Calculated properties

formula, symmetry, case, functional, remark, base-10 logarithm of the number of vacancies per host atom needed to bind half of the bromine atoms at 100 °C, base-10 logarithm of the number of vacancies per host atom needed to bind half of the bromine atoms at 400 °C, base-10 logarithm of the number of vacancies per host atom needed to bind half of the bromine atoms at 800 °C
TiSi2, "Fddd, #70", bromine trapped by the titanium vacancy, r²SCAN+rVV10 on rescaled r²SCAN geometries, not checked against measurements, -36.1, -20.4, -13.1
W, "Im-3m, #229", vacancy-trapped bromine, RPBE on rescaled r²SCAN geometries, "not checked against measurements; the small cell strains the interstitial, raising its energy", -129.2, -71.9, -45.3
NiAl, "Pm-3m, #221", bromine trapped by the nickel vacancy, PBEsol on rescaled r²SCAN geometries, "not checked against measurements; the small cell strains the interstitial, raising its energy", -51.8, -28.7, -18.0